DFT results

YCa2SrSe4 (space group P2/m), V_Ca× defect (site 2 of 2), 32-atom cell, from the pure elements / AM05 (remark: doubtful: it includes the strain energy of another functional's geometry) / formation energy E_f: 2.10 eV
Sr3NiAu (space group C2/m), (110) surface, 12.0 Å film / GGA-PBEsol / surface energy σ: 0.67 J m-2
AlCo2Zr2(100) (space group Immm), 4.0 Å film / GGA-PBEsol / work function Φ: 4.19 eV
Pd2PtHf(100) (space group I4/mmm), 7.9 Å film / BEEF-vdW / DOS near EF (about ±0.2 eV): 0.326 states/eV per atom
Ba3Pd4Zn4 (space group I-42m), In substituting for Zn, 1 in 12 / r²SCAN / DOS near EF (about ±0.4 eV): 0.517 states/eV per atom
Ga3AlIn2Se6 (space group Cm) / PET-OMAD-S+D3(BJ) (machine-learned potential) / arithmetic mean of the Voigt and Reuss shear moduli: 18.17 GPa / aggregate Young's modulus Y (VRH): 46.04 GPa / max. Γ phonon freq. (computed cell): 385.6 cm⁻¹ / mixing energy relative to InGa2Se3 and InAl2Se3 in the C2/m structure: -2.824 meV/atom / Poisson's ratio νH in the Hill approximation: 0.267
Cr2LaSi2C (space group P4/mmm) / TASK / DOS near EF (about ±0.4 eV): 0.629 states/eV per atom
ZnCdMgSe3 (space group P3m1), Cd_Zn× defect (site 2 of 2), 48-atom cell / HSE06 / calculated width of the largest electronic gap close to EF: 2.079 eV / calculated HOMO-LUMO energy gap ΔEHL: 2.079 eV
Co3RhSb12 (space group R-3), Co_Sb× defect (next to 2 Co), 32-atom cell, from the pure elements / MACE-MPA-0 (machine-learned potential) / formation energy E_f: 2.89 eV
Cd3Mg2S3Te2 (space group R3m) / GGA-PBEsol / formation energy per atom: -0.73 eV atom⁻¹
KHO (space group P21/c), (010) surface, 3.9 Å film / r²SCAN+rVV10 / CBM depth below vacuum: 0.81 eV
SnY4N2S (space group P-6m2), Te_S defect, 1 in 4 / r²SCAN+SOC / substitution energy: 2.71 eV
GaIn2P2Sb(010) (space group Cm), 6.3 Å film / GW (G0W0 from PBEsol) / calculated Eg: 1.22 eV
Ga4AuIr3Sr2 (space group C222), Ge_Ga defect (site 1 of 3), 1 in 12 / PET-OMAD-S (machine-learned potential) / substitution energy: -0.09 eV
In2Sc3Y3N8 (space group P2/m), V_N× defect (next to 1 In, 2 Sc and 3 Y), 32-atom cell, from the pure elements / HSE06 (remark: doubtful: it includes the strain energy of another functional's geometry) / formation energy E_f: 3.45 eV
ZnCd3Se4 (space group P-43m), Zn_i× defect, 32-atom cell / r²SCAN / maximum atomic displacement in the host lattice: 0.164 Å